TmAu<sub>2</sub> (space group #139), (001) surface plane, 9.0 Å thin film by GGA-PBEsol → density of states within about 0.2 eV of the Fermi level 3.750 states/eV per atom, spin polarisation near the Fermi level -91.62 %, largest spin moment on one atom 1.336 μB
BaRuIrAs<sub>2</sub> (space group #119), (100) surface plane, 8.2 Å thin film by TASK → density of states within about 0.2 eV of the Fermi level 0.491 states/eV per atom
Ba<sub>2</sub>Au<sub>3</sub> (space group #166), (11-20) surface plane, 11.9 Å thin film by r2SCAN+SOC → density of states within about 0.2 eV of the Fermi level 0.510 states/eV per atom
Pt2Pd2Sn (space group C2/m), (100) surface, 9.4 Å film by GGA-PBEsol → density of states within about 0.2 eV of the Fermi level 0.723 states/eV per atom
LaPd<sub>6</sub>Te<sub>2</sub> (space group #107), (100) surface plane, 8.2 Å thin film by r2SCAN+SOC → density of states within about 0.2 eV of the Fermi level 0.550 states/eV per atom
Ir<sub>8</sub>Co (space group #139), (110) surface plane, 11.4 Å thin film by GGA-PBEsol → density of states within about 0.2 eV of the Fermi level 1.143 states/eV per atom
Ag<sub>2</sub>ZnIn (space group #139) by DFT-LDA → density of states within about 0.2 eV of the Fermi level 0.286 states/eV per atom, mean Fermi velocity 11.13 10⁵ m/s
Hf<sub>6</sub>GeAs<sub>2</sub> (space group #189), (10-10) surface plane, 18.7 Å thin film by HSE → density of states within about 0.2 eV of the Fermi level 0.416 states/eV per atom
ScPdCuSn (space group #216), (110) surface plane, 9.1 Å thin film by HSEsol → density of states within about 0.2 eV of the Fermi level 0.269 states/eV per atom
hexagonal MgB<sub>2</sub>, (10-11) surface plane, 8.5 Å thin film by GGA-PBEsol → density of states within about 0.2 eV of the Fermi level 0.263 states/eV per atom
Sc<sub>5</sub>As<sub>4</sub>Se (space group #87), (110) surface plane, 12.1 Å thin film by GGA-PBEsol → density of states within about 0.2 eV of the Fermi level 0.218 states/eV per atom
Ta<sub>5</sub>WRu<sub>4</sub> (space group #123), (110) surface plane, 9.0 Å thin film by r²SCAN → density of states within about 0.2 eV of the Fermi level 0.613 states/eV per atom
MnFe<sub>2</sub>Ni<sub>3</sub> (space group #123), (101) surface plane, 4.8 Å thin film by GGA-PBEsol → density of states within about 0.2 eV of the Fermi level 1.046 states/eV per atom, spin polarisation near the Fermi level -43.29 %, largest spin moment on one atom 3.389 μB
ZrIrAs (space group #189), (10-10) surface plane, 5.7 Å thin film by GGA-PBEsol (remark: doubtful: the cells may differ in a second way, such as a distortion that only some of them made, so their differences needn't come from the stated change) → density of states within about 0.2 eV of the Fermi level 0.715 states/eV per atom
Fe<sub>2</sub>CoPt (space group #119), (100) surface plane, 3.6 Å thin film by GGA-PBEsol → density of states within about 0.2 eV of the Fermi level 1.095 states/eV per atom, spin polarisation near the Fermi level -59.13 %, largest spin moment on one atom 2.944 μB
NaTiS<sub>2</sub>, thin film exposing the (11-20) face, approximately 10 Å thick, with Ag on the outermost Na sites by GGA-PBEsol → density of states within about 0.2 eV of the Fermi level 0.541 states/eV per atom
Nb<sub>2</sub>MoZn (space group #123) by rev-vdW-DF2 → density of states within about 0.2 eV of the Fermi level 0.510 states/eV per atom, mean Fermi velocity 4.200 10⁵ m/s
Sr<sub>2</sub>CuFeO<sub>3</sub>S (space group #129), (100) surface plane, 5.8 Å thin film by r²SCAN → density of states within about 0.2 eV of the Fermi level 0.078 states/eV per atom, spin polarisation near the Fermi level -57.29 %, largest spin moment on one atom 3.898 μB
Ni<sub>5</sub>Ge (space group #67), (110) surface plane, 6.0 Å thin film by BEEF-vdW → density of states within about 0.2 eV of the Fermi level 1.467 states/eV per atom, spin polarisation near the Fermi level -59.53 %, largest spin moment on one atom 0.513 μB
HfZr<sub>2</sub>Rh<sub>3</sub>, thin film exposing the (001) face, ca. 15 Å thick, in the ordered crystal's own setting by r²SCAN → density of states within about 0.2 eV of the Fermi level 0.451 states/eV per atom
Ni8Sb (space group I4/mmm), (001) surface, 7.2 Å film by r2SCAN+rVV10 → density of states within about 0.2 eV of the Fermi level 1.080 states/eV per atom, spin polarisation near the Fermi level -57.95 %, largest spin moment on one atom 0.677 μB
CoNiSi<sub>2</sub> (space group #26), (010) surface plane, 5.8 Å thin film by GGA-PBEsol → density of states within about 0.2 eV of the Fermi level 0.760 states/eV per atom
Pd<sub>2</sub>Ag<sub>7</sub> (space group #162), (10-10) surface plane, 8.5 Å thin film by HSE (remark: doubtful) → density of states within about 0.2 eV of the Fermi level 0.291 states/eV per atom
SrRuRhSi<sub>2</sub> (space group #119) by r²SCAN → density of states within about 0.2 eV of the Fermi level 0.416 states/eV per atom